Simulation summary

Q: What does r2SCAN give for the In4GeS4(111) surface in Pa-3 (remark: may be polar)?
A: The surface formation energy is 0.65 J/m^2.